Computed values

Te2O2SeS (Pm) by RPA@r2SCAN -> mixing enthalpy with respect to P21/m TeOSe and P21/m TeOS 3.228 meV/atom
monoclinic Te4O4Se3S (Cm, no. 8) by rev-vdW-DF2 (remark: doubtful: it relaxed to a cell whose proportions differ from the given one's by over 8%) -> mixing enthalpy with respect to P21/m TeOSe and P21/m TeOS 1.345 meV/atom